First-principles data

At the GGA-PBEsol level, Cu$_{2}$OS (P2$_{1}$/m, no. 11) shows a mean Cu-site bond distance (CN = 8) of 2.423 angstrom.